Boltzmann equation in r²SCAN+U gives orthorhombic BiCrO₃ a relative contribution of phonon coherences to the lattice thermal conductivity at room temperature (BTE, r2SCAN+U) of 32.59 % and a mean fractional linewidth ⟨Γ/ω⟩ at room temperature from the r2SCAN+U phonon Boltzmann equation of 5.98 %.

Boltzmann equation in r²SCAN+U predicts that In2V2O7 (C2/m) has a relative contribution of phonon coherences to the lattice thermal conductivity at room temperature (BTE, r2SCAN+U) of 11.48 % and a mean phonon Γ/ω (r2SCAN+U, 300 K) of 3.7 %.

Boltzmann equation in r²SCAN+U predicts that alpha-Li₄Zn(PO₄)₂ has a relative contribution of phonon coherences to the lattice thermal conductivity at room temperature (BTE, r2SCAN+U) of 8.00 % and a mean phonon Γ/ω (r2SCAN+U, 300 K) of 2.0 %.

Boltzmann equation in r²SCAN+U gives Na₂CoGeO₄ (Pmn2₁) a relative contribution of phonon coherences to the lattice thermal conductivity at room temperature (BTE, r2SCAN+U) of 3.19 % and a mean fractional linewidth ⟨Γ/ω⟩ at room temperature from the r2SCAN+U phonon Boltzmann equation of 1.68 %.

Boltzmann equation in r²SCAN+U predicts that Co3(P2O7)2 (P21/c) has a relative contribution of phonon coherences to the lattice thermal conductivity at room temperature (BTE, r2SCAN+U) of 25.86 % and a mean phonon Γ/ω (r2SCAN+U, 300 K) of 3.2 %.

Boltzmann equation in r²SCAN+U predicts that MnFeSiO₄ (Pnma) has a relative contribution of phonon coherences to the lattice thermal conductivity at room temperature (BTE, r2SCAN+U) of 13.68 % and a mean phonon Γ/ω (r2SCAN+U, 300 K) of 3.2 %.

Boltzmann equation in r²SCAN+U predicts that CaVP₂O₇ (P-1) has a relative contribution of phonon coherences to the lattice thermal conductivity at room temperature (BTE, r2SCAN+U) of 17.03 % and a mean fractional linewidth ⟨Γ/ω⟩ at room temperature from the r2SCAN+U phonon Boltzmann equation of 2.43 %.

Boltzmann equation in r²SCAN+U gives Ca₂TaMoO₆ (P2₁/m) a relative contribution of phonon coherences to the lattice thermal conductivity at room temperature (BTE, r2SCAN+U) of 9.36 % and a mean fractional linewidth ⟨Γ/ω⟩ at room temperature from the r2SCAN+U phonon Boltzmann equation of 1.84 %.

Boltzmann equation in r²SCAN+U gives Y₃CoO₆ (Cmc2₁) a relative contribution of phonon coherences to the lattice thermal conductivity at room temperature (BTE, r2SCAN+U) of 12.87 % and a mean fractional linewidth ⟨Γ/ω⟩ at room temperature from the r2SCAN+U phonon Boltzmann equation of 2.63 %.

Boltzmann equation in r²SCAN+U gives Sr₄Cu₂O₇ (P2₁/c) a relative contribution of phonon coherences to the lattice thermal conductivity at room temperature (BTE, r2SCAN+U) of 10.40 %, a r2SCAN+U Boltzmann-transport phonon thermal conductivity anisotropy factor (highest/lowest direction) at room temperature of 1.34, a lattice thermal conductivity along the least conductive direction at room temperature (BTE, r2SCAN+U) of 3.31 W/(m·K), a mean fractional linewidth ⟨Γ/ω⟩ at room temperature from the r2SCAN+U phonon Boltzmann equation of 2.88 % and a mean phonon thermal conductivity κ_ph at room temperature calculated using r2SCAN with a Hubbard U correction of 3.77 W/(m·K).

Boltzmann equation in r²SCAN+U predicts that Bi₄MnFe₃O₁₂ (P1) has a relative contribution of phonon coherences to the lattice thermal conductivity at room temperature (BTE, r2SCAN+U) of 24.57 % and a mean fractional linewidth ⟨Γ/ω⟩ at room temperature from the r2SCAN+U phonon Boltzmann equation of 4.85 %.

Boltzmann equation in r²SCAN+U gives VWO₄ (C2/m) a relative contribution of phonon coherences to the lattice thermal conductivity at room temperature (BTE, r2SCAN+U) of 3.19 % and a mean fractional linewidth ⟨Γ/ω⟩ at room temperature from the r2SCAN+U phonon Boltzmann equation of 1.36 %.